With HSE06 hybrid DFT, we obtain for cubic YLa3O6 [Ia-3] a formation energy of -3.56 eV/atom.
Calculations on K4Ti7O14 [P21] with r2SCAN meta-GGA yield a formation energy of -2.96 eV/atom.
Calculations on monoclinic V7GaAg7GdF48 [Cm] with r2SCAN meta-GGA yield a formation energy of -2.67 eV/atom.
With r2SCAN meta-GGA, we obtain for rhombohedral V4AlS8 [R3m] a formation energy of -1.20 eV/atom.
With r2SCAN meta-GGA, we obtain for orthorhombic AlRh2Ca2 [Immm] a formation energy of -0.67 eV/atom.
Calculations on rhombohedral HgSb2F12 [R-3] with r2SCAN+rVV10 yield a formation energy of -2.33 eV/atom.
With r2SCAN meta-GGA, we obtain for orthorhombic Al3Ni4Sc2 [Cmce] a formation energy of -0.59 eV/atom.
With r2SCAN meta-GGA, we obtain for orthorhombic WTaTiC3 [Cmcm] a formation energy of -0.62 eV/atom.
Calculations on orthorhombic TlTe2 [Pnnm] with r2SCAN+rVV10 yield a formation energy of -0.06 eV/atom.
Calculations on tetragonal GaIn2LiSb2Te2 [P-4m2] with r2SCAN+rVV10 yield a formation energy of -0.46 eV/atom.
Calculations on tetragonal MoZnS4 [I-4] with vdW-DF3-opt2 yield a formation energy of -0.44 eV/atom.
With r2SCAN meta-GGA, we obtain for orthorhombic TaCu2AgTe2S2 [P222] a formation energy of -0.50 eV/atom.
With r2SCAN meta-GGA, we obtain for Ba4IrO7 [C2] a formation energy of -2.35 eV/atom.
With r2SCAN+rVV10, we obtain for LaCd3PSe3 [R3m] a formation energy of -1.02 eV/atom.
Calculations on monoclinic TaSe3 [P2_1/m] with optB86b-vdW yield a formation energy of -0.68 eV/atom.
Calculations on hexagonal Hf2HgYN2 [P6_3/mmc] with r2SCAN meta-GGA yield a formation energy of -1.37 eV/atom.